First-principles data

Sr2Ag (No. 12), (001) slab, d_slab = 15.0 Å by BEEF-vdW -> work function 2.67 eV
NbAu2 (No. 63), (001) slab, d_slab = 9.6 Å by LDA (remark: doubtful: the cells may differ in a second way, such as a distortion that only some of them made, so their differences needn't come from the stated change) -> work function 5.20 eV
La6Co2Pd (P-31m), (11-20) surface, 7.0 Å film by HSE12s -> work function 2.70 eV
MgAl2GeN4 (No. 121), (100) slab, d_slab = 4.5 Å by r2SCAN -> work function 5.92 eV
CoPt2Ni2Si4, film, in (11-20) orientation,, thickness ≈ 8 Å by N12 -> work function 4.69 eV
Pt8PdCu2 (No. 12), (001) slab, d_slab = 11.8 Å by HISS -> work function 5.28 eV
Mg4La2PtAg (No. 38), (110) slab, d_slab = 9.7 Å by SCAN+rVV10 -> work function 3.56 eV
BaPtGa3, film, in (100) orientation,, around 11 angstroms thick, outermost gallium swapped out for aluminum by HSE06 -> work function 3.63 eV
Ni2SeTe2 (No. 2), (010) slab, d_slab = 10.6 Å by PBEsol -> work function 4.91 eV
La2O (P4/mmm), (110) surface, 5.1 Å film by BLYP -> work function 1.17 eV
Hf4Pd (No. 139), (110) slab, d_slab = 6.8 Å by MVS -> work function 3.95 eV
Zr3GaN (No. 63), (110) slab, d_slab = 9.7 Å by r2SCAN -> work function 3.29 eV